{"compound": "Ta5Fe", "space_group": "P4/mmm", "system": "(110) surface, 6.7 Å film", "method": "HSE06", "remark": "doubtful", "work function [eV]": 4.73}
{"compound": "titanium palladium phosphide TiPdP", "space_group": "Pnma", "system": "(001) surface, film thickness 7.3 Å", "method": "MS-B86bl", "work function [eV]": 3.60}
{"compound": "SrPd4Si4", "space_group": "I4/m", "system": "(100) surface, 8.3 Å film", "method": "r2SCAN", "work function [eV]": 4.16}
{"compound": "intermetallic PdIn2(100) slab", "space_group": "I4/mcm", "system": "film thickness 6.5 Å", "method": "HSE06", "work function [eV]": 4.04}
{"compound": "intermetallic Mg2YPd(001) slab", "space_group": "Cmcm", "system": "film thickness 12.4 Å", "method": "PBEsol", "work function [eV]": 3.24}
{"compound": "Hf3TiP4", "space_group": "P3m1", "system": "(11-20) surface, 5.4 Å film", "method": "HSE06", "work function [eV]": 4.09}
{"compound": "zirconium molybdenum carbide Zr2Mo2C3", "space_group": "R3m", "system": "(11-20) surface, film thickness 7.9 Å", "method": "r2SCAN", "work function [eV]": 3.33}
{"compound": "Fe13Si2", "space_group": "C2/m", "system": "(001) surface, 14.0 Å film", "method": "HSEsol", "remark": "doubtful", "work function [eV]": 3.79}